We ran r2SCAN on trigonal CuPd₂AuSn₂ (space group P3̄m1) (at 2.5 GPa) and found that its calculated VBM–CBM gap is 0.00 eV.

We ran LDA on Ge3Si3N8 (space group R3) (+1.6% biaxial strain in the (0001) plane) and found that its relative change in the (0001) interplanar spacing is -0.795 %.

When Sc2BiAlO6 (space group R3) is calculated with MS2, the hole effective mass m_h* harmonically averaged over directions is 4.917 m_e.

When AlNO4 (space group P3121) is calculated with r2SCAN, the calculated VBM–CBM gap is 6.34 eV.

When monoclinic Ga₂Al₂PSb₃ (space group Pm) (+1.5% biaxial strain in the (001) plane) is calculated with PBE+D3, the calculated VBM–CBM gap is 0.00 eV.

We ran LDA on Ti3NbAl2C2 (space group P-3m1) (P-3m1 order with 17% unlike pairs) and found that its formation energy from the elements is -0.74 eV per atom.

When fct CoPt is calculated with SevenNet-0 (machine-learned potential) (remark: without LO-TO splitting), the highest-frequency Γ mode without LO–TO splitting is 161 cm⁻¹.

We ran PBE+D3(BJ) on trigonal ordered ZrS₀.₇₅Se₁.₂₅ (space group P3m1) and found that its formation energy from the elements is -1.31 eV per atom.

We ran PET-OMAD-S+D3(BJ) (machine-learned potential) on rhombohedral Ag₂TaNbO₆ (space group R3) (+1% biaxial strain in the (11-20) plane) and found that its average volume per atom is 11.8 Å³/atom.

We ran PBE on orthorhombic HoLaCo₁₀ (space group Imm2) and found that its formation energy from the elements is -0.07 eV per atom.

We ran MACE-MPA-0 (machine-learned potential) on tetragonal BaFe₂HfO₆ (space group P4/mmm) (remark: without LO-TO splitting) and found that its highest-frequency Γ mode without LO–TO splitting is 640 cm⁻¹.

We ran HSE06@PBE on orthorhombic TaSbO₅ (space group Amm2) and found that its calculated lowest direct band-gap energy E_dir is 3.585 eV.